crystal	space group	theory	remark	ΔH_mix relative to PdAl (Pm-3m) and PdMg (Pm-3m) [meV atom⁻¹]
Pd4MgAl3	Im-3m	HSE06 hybrid DFT	doubtful: it includes the strain energy of another functional's geometry	-14.43
AlMgPd2	P4/mmm	r2SCAN meta-GGA	doubtful: the cell and its end members may not have kept one structure	-24.89